Calculations on 3C-SiC (F-43m) with B on 1.56% of the Si sites (7.6×10²⁰ cm⁻³) (periodic array of neutral dopants, at the undoped r2SCAN lattice, no spin-orbit coupling) with LAK on r2SCAN geometries (remark: not checked against measurements) yield a Fermi level below the valence band edge (undoped host with as many holes in jellium) of 0.099 eV.
With r2SCAN molecular dynamics, we obtain for the W recoil in tungsten diselenide (2H polytype, bonded to 6 Se, 150-atom cell at 0 K, at r2SCAN+rVV10's lattice, kicked about 3° off [10-10], 65° from pointing at a bonded neighbour, on a line that passes 1.5 Å from the W atom 2.9 Å ahead, one trajectory after a recoil of 29.7 eV) a time of the highest potential energy of 153.3 fs, a distance of the struck atom from its site (at the highest potential energy) of 2.76 Å, a closest Se-Se approach in the cell of 2.50 Å, a closest Se-W approach in the cell of 2.06 Å and a closest W-W approach in the cell of 1.96 Å.
Calculations on a shorted capacitor of tetragonal (P4mm) KNbO3 (001) between SrO-ended SrNbO3(001) electrodes (17 cation planes thick, ending in NbO2, cubic perovskite SrNbO3 strained to fit the film, started as one domain, polarity named as it started) with PBEsol on r2SCAN+rVV10 geometries (remark: the same calculation in HSE06 missed its lab check; the film split into two opposed domains, so its polarization and field are only means; sensitive to the k-mesh; carriers spilled into the film in r2SCAN+rVV10, so barriers and fields reflect a pinned band edge, not the interface; rough, as the potential in the film isn't linear) yield an electron barrier (interface that the polarization points away from) of -0.51 eV, an electron barrier (interface that the polarization points toward) of -0.42 eV, a hole barrier (interface that the polarization points away from) of 2.04 eV and a hole barrier (interface that the polarization points toward) of 1.94 eV.
Calculations on the $\mathrm{Ni_{Zn}}$ defect in zinc oxide (charge 0, spin 1, about Cs symmetry, nucleus: Zn with 4 O at 1.97 to 1.98 Å, 3.28 Å from the atom with the most spin, mean of 2 alike) with PBEsol on HSE06 geometries (remark: rough, as it's sensitive to the k-mesh; the isotropic part lacks core polarization) yield an isotropic ⁶⁷Zn hyperfine coupling a of -10.2 MHz and an axial ⁶⁷Zn hyperfine coupling b (A∥ = a + 2b) of 0.28 MHz.
With PBEsol, we obtain for wurtzite GaN with Be on 25% of the cation sites and Hf on 25% of the cation sites (stress-free, one quasi-random Ga24Be12Hf12N48 cell, lowest unconstrained path found for polarization reversal in 48 formula units) (remark: not checked against measurements) a switching barrier of 61.8 meV per formula unit.
With rev-vdW-DF2, we obtain for the reaction NH3* → NH2* + H* on Rh(111) precovered with 3.0 PF3 per nm² (1.01 nm² cell) (remark: this method missed its lab check on clean surfaces' barriers) an activation barrier from the adsorbed reactant of 1.41 eV, a reverse activation barrier from the separately adsorbed products of 1.19 eV and an energy of the transition state less that on the clean surface, both relative to the gas of -0.09 eV.
Calculations on $\mathrm{S_{O}}$-$\mathrm{S_{O}}$ in alpha-quartz silica (P3$_{2}$21, trigonal) (in its lowest form at each charge) with HSE06 (remark: depends on the cell's size; not checked against measurements) yield a lowest principal value of the elastic dipole (positive if it expands the crystal) (charge +2, Fermi level at the valence band top) of -6.6 eV, a middle principal value of the elastic dipole (positive if it expands the crystal) (charge +2, Fermi level at the valence band top) of 1.5 eV and a highest principal value of the elastic dipole (positive if it expands the crystal) (charge +2, Fermi level at the valence band top) of 11.4 eV.
Calculations on the gas-phase ligand exchange RhCl3 + GeH4 → RhHCl2 + GeH3Cl with transition-state theory with Eckart tunneling on PW6B95-D3(BJ)//ωB97X-D3(BJ) (remark: not checked against measurements; in ωB97M-V at 300 °C it's limited by collisions, so only an upper bound; a ground state's spin is unsure; needs a change of spin, so may be far slower; another path, which needs no crossing of spins, may set the rate; overstated, as the saddle lies below the reactants) yield a log10 of the rate constant in cm³ molecule⁻¹ s⁻¹ (100 °C, triplet path, high-pressure limit) of -9.5, a log10 of the rate constant in cm³ molecule⁻¹ s⁻¹ (200 °C, triplet path, high-pressure limit) of -9.5, a log10 of the rate constant in cm³ molecule⁻¹ s⁻¹ (300 °C, triplet path, high-pressure limit) of -9.5 and a log10 of the rate constant in cm³ molecule⁻¹ s⁻¹ (400 °C, triplet path, high-pressure limit) of -9.6.